Within r2SCAN+rVV10, an NbOI2-type monolayer of NbOBr2 (at +2% strain along the metal-oxygen chain axis with the other axis held, relaxed from a polar start) (remark: not checked against measurements) is found to have a shortest Nb-O distance (Nb with 6 neighbors) of 1.79 Å, a longest Nb-O distance (Nb with 6 neighbors) of 2.15 Å, a shortest Nb-Br distance (Nb with 6 neighbors) of 2.59 Å and a longest Nb-Br distance (Nb with 6 neighbors) of 2.68 Å.